DFT (r2SCAN) predicts that Ba2YWO6 (Fm-3m) has a crystallographic density Dx of 7.21 g/cm³, a formation energy ΔEcp relative to the most competing phases of 22 meV/atom, a cohesive energy (E_coh) of 6.45 eV/atom and an electronic density of states at the Fermi level N(EF) of 0.30 per eV per atom.

DFT (r2SCAN) predicts that CsRuP2O8 (P-3) has a crystallographic density Dx of 3.78 g/cm³ and a cohesive energy (E_coh) of 5.04 eV/atom.

DFT (r2SCAN) gives BeRuMn2 (F-43m) a crystallographic density Dx of 7.51 g/cm³, a cohesive energy (E_coh) of 4.29 eV/atom and an electronic density of states at the Fermi level N(EF) of 0.47 per eV per atom.

DFT (r2SCAN) predicts that copper(II) tantalate (P42/mnm) has a crystallographic density Dx of 8.46 g/cm³, a formation energy ΔEcp relative to the most competing phases of 38 meV/atom, a cohesive energy (E_coh) of 6.63 eV/atom and an electronic density of states at the Fermi level N(EF) of 0.11 per eV per atom.

r2SCAN+U predicts that Pd2CoCl6 (P-31m) has a crystallographic density Dx of 3.92 g/cm³ and a formation energy ΔEcp relative to the most competing phases of 53 meV/atom.

DFT-PBEsol predicts that LiDyS2 (R-3m) has a crystallographic density Dx of 4.95 g/cm³.

DFT (r2SCAN) predicts that La2Pd3Cu14 (R-3m) has a crystallographic density Dx of 8.78 g/cm³, a formation energy ΔEcp relative to the most competing phases of 62 meV/atom, a cohesive energy (E_coh) of 4.11 eV/atom and an electronic density of states at the Fermi level N(EF) of 0.33 per eV per atom.

r2SCAN+D4 gives (SCl2)(POCl3) (C2/m) a crystallographic density Dx of 1.98 g/cm³ and a formation energy ΔEcp relative to the most competing phases of 46 meV/atom.